Crystal & Case & Functional & Remark & Result \\
\hline
AlN & Al-site Zn next to Al-site Ge (Zn$_{Al}$–Ge$_{Al}$), charge state +1, total spin 1/2, approximate point group C1 & HSE06 hybrid DFT & - & net spin on all the Al atoms 0.00 electrons; net spin on all the Ge atoms 0.00 electrons; net spin on all the N atoms 0.95 electrons; net spin on all the Zn atoms 0.05 electrons \\
α-Al$_{2}$O$_{3}$ & Al-site Ga next to O-site C (Ga$_{Al}$–C$_{O}$), charge state +1, total spin 1/2, approximate point group C1 & PBEsol on HSE06 geometries & this charge is never the stable one & net spin on all the Al atoms 0.08 electrons; net spin on all the C atoms 0.61 electrons; net spin on all the Ga atoms 0.03 electrons; net spin on all the O atoms 0.28 electrons \\